Na4CaCS (P-6m2, #187), arsenic dopant on a sulfur site (As_S), 1-in-4 replacement | DFT (PBEsol) | density of states within about 0.4 eV of the Fermi level: 0.244 states/eV per atom
LiFeP (P4/nmm, #129), sulfur dopant on a phosphorus site (S_P), 1-in-8 replacement | DFT (PBE) | density of states within about 0.4 eV of the Fermi level: 0.467 states/eV per atom
IrSn2 (Fm-3m, #225), antimony dopant on a tin site (Sb_Sn), with 12.5% antimony | DFT (PBEsol) | density of states within about 0.4 eV of the Fermi level: 0.321 states/eV per atom
SnSi4Ge5 (Cm, #8), neutral germanium vacancy defect (Vac_Ge) (site 4 of 5), periodic cell with 30 atoms | GFN1-xTB (tight binding) | density of states within about 0.4 eV of the Fermi level: 0.322 states/eV per atom
MoPt2Si3 (Pmc21), Pd substituting for Pt (5-fold site), 25% Pd | WC | density of states within about 0.4 eV of the Fermi level: 0.215 states/eV per atom
CaMg2 (P6_3/mmc, #194), neutral magnesium vacancy defect (Vac_Mg) (6-fold site), periodic cell with 36 atoms | DFT (PBEsol) | density of states within about 0.4 eV of the Fermi level: 0.682 states/eV per atom
hexagonal zirconium ruthenium phosphide, arsenic dopant on a phosphorus site (As_P) (next to 3 Ru and 6 Zr), with 16.7% arsenic | DFT (PBE) | density of states within about 0.4 eV of the Fermi level: 0.544 states/eV per atom
Ti2Pt3Se10 (P-3m1, #164), neutral platinum-on-titanium antisite (Pt_Ti), periodic cell with 45 atoms | PBE+D3(BJ) | density of states within about 0.4 eV of the Fermi level: 0.309 states/eV per atom
Cs2RbAgF6 (Fm-3m, #225), neutral cesium-on-rubidium antisite (Cs_Rb), periodic cell with 40 atoms | r2SCAN meta-GGA (remark: doubtful: the average over energy may be far from the value at the Fermi level itself, and can even change the other way) | density of states within about 0.4 eV of the Fermi level: 0.533 states/eV per atom
shandite-type Co3Sn2S2, neutral sulfur vacancy defect (Vac_S), periodic cell with 28 atoms | revPBE | density of states within about 0.4 eV of the Fermi level: 0.591 states/eV per atom | spin polarisation near the Fermi level: 7.71 % | net spin moment of the cell: 3.934 μB | largest spin moment on one atom: 0.713 μB
MoGeSi (Cmcm), W substituting for Mo, 25% W | DFT (PBEsol) | density of states within about 0.4 eV of the Fermi level: 0.192 states/eV per atom
HfSn3Te8, 2D sheet | DFT (PBEsol) | density of states within about 0.4 eV of the Fermi level: 0.411 states/eV per atom
Hf3TiN4 (Pmmm, #47), zirconium dopant on a hafnium site (Zr_Hf) (site 1 of 2), 1-in-12 replacement | r2SCAN meta-GGA | density of states within about 0.4 eV of the Fermi level: 0.327 states/eV per atom
HfWO4 (P4/mmm, #123), lanthanum dopant on a hafnium site (La_Hf), 1-in-4 replacement | DFT (PBEsol) | density of states within about 0.4 eV of the Fermi level: 0.514 states/eV per atom
ReMoP2I2 (Pmc2_1, #26) | r2SCAN meta-GGA | density of states within about 0.4 eV of the Fermi level: 0.492 states/eV per atom
Hf4CN3 (Pm-3m, #221) | revPBE | density of states within about 0.4 eV of the Fermi level: 0.263 states/eV per atom